Calculated properties

formula, symmetry, case, theory, result
caesium titanium bromide (Cs2TiBr6), Fm-3m, -, HSE06, volume 36.6 Å³ per atom
Rh5Ge3, Cmmm, -, r2SCAN, DOS within ~0.2 eV of EF 0.393 states/eV per atom
Cs2PbZn2Se4, C2/m, -, MACE-MPA-0+D3(BJ) (machine-learned potential), incompressibility 28 GPa
In6N3PAs2, P31m, -, BLYP, DOS within ~0.4 eV of EF 0.145 states/eV per atom
Ni2AuAl, P4/mmm, -, r2SCAN, calculated density 11.13 g/cm^3; average nearest-neighbor distance 2.604 Å; length of lattice vector a 3.760 Å; c-axis length 3.603 Å; average distance from the Al site to its 12 nearest neighbors 2.622 Å
Si3C, R3m, external pressure of 7.5 GPa, LDA, DOS within ~0.2 eV of EF 0.230 states/eV per atom; avg. Fermi velocity vF 8.935 10⁵ m/s
ZrPdGe2, P4/nmm, -, LDA, volume 16.5 Å³ per atom
In4NP3, P3m1, -, r2SCAN+rVV10, E_f -0.16 eV atom⁻¹